Calculated properties

crystal	symmetry	case	theory	remark	result
WC	P-6m2, hexagonal	In dissolved, rich limits set by the pure elements or spontaneous vacancies, ignoring other compounds	PBEsol on r2SCAN geometries	not checked against measurements	Q_int (equilibrium, W-rich, from the most stable site) 9.90 eV; Q_int (equilibrium, C-rich, from the most stable site) 10.39 eV
SiO2(101) surface in the α-cristobalite phase with a silanol number of 4.9 OH/nm² (single silanols)	-	etch step (*O)3SiF + HCl(g) + NH3(g) → (*O)2SiClF + *OH + NH3(g) (HCl breaking the Si-O back bond, with NH3 as the proton's relay), 1.63 nm² cell	r2SCAN+rVV10	this method missed its lab check on barriers; a better way to the gas may need less; a higher saddle may lie on the way; a proton is already shared or passed in the adsorbed state; the saddle covers only a later part of the step	overall energy barrier (largest increase from any state to a subsequent one, including desorption) 2.67 eV
gaseous Fe(C6H6)(C4H6)⁻	-	doublet, anion of: (benzene)(butadiene)iron	r2SCAN-D4//ωB97X-D3(BJ)	the ion is at best metastable	change in electronic energy from doublet to quartet 0.60 eV
adsorbate-free Ir(111)	-	O atom (bonded to 3 Ir of the surface) of the adsorbed product of the step OMe* → O* + CH3* (earlier: OMe is adsorbed alone), coverage 0.98 per nm²	RPBE ΔSCF on r2SCAN+rVV10 geometries	the product may have lower forms	O 1s core-level binding energy relative to E_F (calibrated against one experimental peak) 530.26 eV
the gas-phase insertion B(CH3)3 + SiCl2 → CH3B(CH3)SiCl2CH3	-	-	PW6B95-D3(BJ) on a saddle from the learned potential OrbMol-v2	not checked against measurements; DFT didn't confirm this saddle	electronic energy change from the separated reactants to the transition structure on the singlet potential energy surface -22.4 kJ mol⁻¹
glassy InGaZnO4	-	O atom (neighbours Ga at 1.85 Å (which has 4 O), Zn at 1.91 Å (4 O), In at 2.16 Å (5 O); 1.68 Å from the defect) at an O vacancy (charge +2; the missing O was bonded to 1 In, 1 Ga and 2 Zn; nearest metals Zn at 1.9 Å, Ga at 2.0 Å, Zn at 2.4 Å, In at 2.5 Å and Ga at 3.2 Å)	r²SCAN	not checked against measurements; a learned potential made the glass; without the cell's charged background, about 0.2 eV higher per unit of positive charge; with the core hole its sign may differ	O 1s binding energy shift in the initial-state approximation, relative to the O mean in the pristine film 0.23 eV; O 1s binding energy shift in the initial-state approximation, relative to the same atom without the defect 0.74 eV
bare cubic TaN(100)	-	recoil ejection of N from the surface, kick 50° from the outward normal at a random open azimuth to the N atom, which has 5 N-Ta bonds to the surface and is outermost, 0.77 nm² cell at 0 K, one trajectory after a recoil of 11.22 eV	r2SCAN molecular dynamics	-	outward normal displacement of N at t = 6.67 fs 0.53 Å; outward normal displacement of N at t = 13.05 fs 1.05 Å; outward normal displacement of N at t = 19.12 fs 1.51 Å; outward normal displacement of N at t = 28.3 fs 2.05 Å; outward normal displacement of N at t = 39.39 fs 2.50 Å; outward normal displacement of N at t = 55.92 fs 3.03 Å
bare Co(0001)	-	surface Co atom (bonded to 9 Co, and to Al of the adsorbate; level with the adsorbate-free surface's top heavy atom; one of 3 alike) beside reacted AlMeCl2 (split into CH3Al (on Co) and 2 × Cl (on Co)), coverage 1.19 per nm²	PBEsol ΔSCF on r2SCAN+rVV10 geometries	its lab check passed, but had no case like this; other products may be lower; about the mean of a spin-split line	Co 2p3/2 binding energy shift relative to the substrate peak -0.13 eV
fluorinated bixbyite In2O3(111), with 10.1 F per nm²	-	etch step *InF3 + *O + HF(g) + H2O(g) → *InF3-F + *O-H + H2O(g) (HF splitting its H-F bond over InF3 and O, with H2O as the proton's relay), at a site with one In that starts bonded to O at 2.09, O at 2.17, O at 2.29, F at 2.11, F at 2.16 and F at 2.24 Å, 1.78 nm² cell	HSE06-D3(BJ)//r2SCAN+rVV10	one edge is a state of the slab's back; the surface has many forms, and lower ones may exist	theoretical gap between the highest occupied and lowest unoccupied levels of the thin slab before reaction, including surface states 2.50 eV; pre-reaction highest occupied energy level of the slab with respect to vacuum -8.45 eV; LUMO level of the slab before the etch step (E_vac = 0) -5.96 eV; theoretical electronic gap of the thin slab model at the TS geometry, counting surface states 2.52 eV
zinc-blende ZnSe	F-43m, cubic	complex of a Se vacancy and N at the Se position, charge -1, atom: N with 4 Zn at 1.91 to 1.98 Å, part of the defect	PBEsol ΔSCF on r2SCAN geometries	such values missed their lab check	N 1s XPS chemical shift vs. N on the Se site (q = -1) 0.12 eV
beta-Si3N4	-	complex of Ge at the Si position and B at the Si position, charge 0, spin 1/2, about Cs symmetry, nucleus: Si with 4 N at 1.73 to 1.76 Å, 3.22 Å from the atom with the most spin, mean of 2 alike	HSE	the isotropic part lacks core polarization	Fermi-contact hyperfine coupling a for silicon-29 4.48 MHz; ²⁹Si anisotropic hyperfine parameter b (with A∥ = a + 2b) -0.56 MHz
beta-SiC	-	Zn at the Si position, net spin 2 μB at charge 0 and 1 μB at charge -1	r²SCAN	this method missed its lab check	acceptor level (0/-1) above E_v 0.56 eV; acceptor level (0/-1) below E_c 1.17 eV